Simulation summary

bare (0001) face of ruthenium, reaction TiI4 → TiI3* + I*, 1.01 nm² cell by RPBE//r²SCAN+rVV10 (remark: not checked against measurements; other bonds change too) -> E(adsorbed products) − E(separated reactants) -3.09 eV
the reaction CH2CO* → CH2C* + O* on Ir(111) by r²SCAN+rVV10//rev-vdW-DF2 (remark: not checked against measurements) -> reaction energy relative to isolated adsorbed species, without coadsorbate interactions -0.27 eV
reaction MoO(PhMe)* → MoO* + PhMe* on Mo(110) by rev-vdW-DF2 (remark: this method puts whole depositions too far uphill) -> reaction energy relative to isolated adsorbed species, without coadsorbate interactions 0.31 eV
Nb(110) with 3.3 Cl/nm² on the terrace, etch step *NbCl2 + *Cl → NbCl3(g) (the Nb is an adatom, and takes Cl from the terrace), 1.23 nm² cell by r²SCAN+rVV10 (remark: not checked against measurements) -> ΔE_rxn before desorption of the products 0.54 eV, E(adsorbed product, lowest form found) − E(reactant state) 0.32 eV
bare a-HfO₂ slab, etch step (*Br)2(*O)2HfBr2 → the surface without it + HfBr4(g) (HfBr4 leaving; once the site has reacted with 4 HBr), 1.19 nm² cell by ωB97M-V//r²SCAN+rVV10 (remark: not checked against measurements; it's only for a move to another site; one patch of a glass that a learned potential made) -> ΔE_rxn before desorption of the products 0.40 eV
amorphous Si3N4 with 4.3 NH2 and 4.3 NH per nm², reaction APTES → C9H22NO3Si* + H* (by N-H scission, opening one of the surface's Si-N bonds; APTES = (3-aminopropyl)triethoxysilane), 1.16 nm² cell by rev-vdW-DF2//r²SCAN+rVV10 (remark: not checked against measurements; its edge-sharing tetrahedra may be unusually reactive; one patch of a glass that a learned potential made; the slab has a lower form) -> reaction energy to the adsorbed products relative to the separated reactants (annealed surface) -1.07 eV
the reaction SiN(CH3)2* → N(CH3)2* + Si* on Si-terminated C49-TiSi2(021) (axes a < c < b) by optB88-vdW//rev-vdW-DF2 (remark: not checked against measurements) -> reaction energy relative to isolated adsorbed species, without coadsorbate interactions -0.16 eV
the reaction Al(acac)I2* → AlI2* + acac* on Al/Rh-terminated RhAl(110), acac: acetylacetonate by rev-vdW-DF2 (remark: this method puts whole depositions too far uphill; an adsorbate has partly split; a pose with a barely broken bond is lower) -> reaction energy relative to isolated adsorbed species, without coadsorbate interactions 1.62 eV
surface reaction Al(CH₃CH(CH₂)CH₃)F(ads) → AlF(ads) + CH₃CH(CH₂)CH₃(ads) on NiAl(110) with Al/Ni termination by rev-vdW-DF2 (remark: this method puts whole depositions too far uphill) -> reaction energy relative to isolated adsorbed species, without coadsorbate interactions 0.74 eV
W(110) with 0.9 Cl per nm² on its terrace, etch step *WCl3 + *Cl → WCl4(g) (the W is an adatom, and takes Cl from the terrace), 1.13 nm² cell by rev-vdW-DF2//r²SCAN+rVV10 (remark: not checked against measurements; a structure isn't fully relaxed; its electronic state is in doubt) -> E(adsorbed product, lowest form found) − E(reactant state) 0.55 eV
CHOH* → COH* + H* on Rh(111) by rev-vdW-DF2 (remark: not checked against measurements) -> reaction energy relative to isolated adsorbed species, without coadsorbate interactions -0.88 eV
(2×1) Si(100) with Cl on every dimer atom, one each, etch step Cl(g) → Cl (on its neighbour Si), with the surface's Ge-Si (the named bond) parted (the first reaction of Cl• near the Ge-Si dimer bond of (*Si)2(*SiCl)GeCl; Ge in place of the reacting Si atom), 1.18 nm² cell by rev-vdW-DF2//r²SCAN+rVV10 (remark: not checked against measurements; the path was followed in a higher electronic state; without the halogen atom's spin-orbit coupling) -> reaction energy referenced to the separated reactants -1.71 eV